Simulation summary

According to LDA, Cs2Na3LiF6 in #5 has an average volume per atom of 15 Å^3/atom.

At the HSE level, TiZn2Sb in #123 shows a lowest zone-center optical phonon frequency (negative if imaginary) of 98.56 1/cm.